{"formula": "Ni₅Ti (010)", "sg": "Cmmm", "case": "film thickness 21.1 Å", "xc": "r2SCAN", "work function φ [eV]": 4.54}
{"formula": "Mn4Fe2PtNi3", "sg": "P4mm", "case": "(110) surface, 6.0 Å film", "xc": "PBEsol", "remark": "doubtful: the cells may be in different spin or electronic states, so their differences needn't come from the stated change", "work function φ [eV]": 4.97}
{"formula": "PdTaTiHf (110)", "sg": "P4mm", "case": "film thickness 9.1 Å", "xc": "HISS", "work function φ [eV]": 4.13}
{"formula": "Sn₇Y₃ (010)", "sg": "Cmmm", "case": "film thickness 13.1 Å", "xc": "MVS", "work function φ [eV]": 3.96}
{"formula": "InPd₄Pt₂ (100)", "sg": "C2/m", "case": "film thickness 8.6 Å", "xc": "HSE06", "work function φ [eV]": 4.91}
{"formula": "In₃CuLa (100)", "sg": "I4mm", "case": "film thickness 9.0 Å", "xc": "PBEsol", "work function φ [eV]": 4.03}
{"formula": "Zn₃Ru (100)", "sg": "I4/mmm", "case": "film thickness 9.3 Å", "xc": "HSE06", "work function φ [eV]": 4.35}
{"formula": "Al₃Pt₂Sr₂ (001)", "sg": "C2/m", "case": "film thickness 6.5 Å", "xc": "HSE06", "remark": "doubtful", "work function φ [eV]": 3.43}
{"formula": "RhWNb₆ (100)", "sg": "I4/mmm", "case": "film thickness 6.8 Å", "xc": "r2SCAN+SOC", "work function φ [eV]": 4.42}
{"formula": "Cr", "sg": "Im-3m", "case": "(311) surface, 3.8 Å film", "xc": "r2SCAN", "remark": "doubtful", "work function φ [eV]": 3.76, "lab value": "Cr (Im-3m): work function = 4.5 eV (approximate)"}
{"formula": "Ta4Mo", "case": "(001) film, about 8 Å thick ({100} on the underlying cubic axes), with Nb for the outermost Ta", "xc": "rVV10", "work function φ [eV]": 4.29}
{"formula": "Zn₂RuTi₃ (110)", "sg": "P4/mmm", "case": "film thickness 10.9 Å", "xc": "HISS", "work function φ [eV]": 4.68}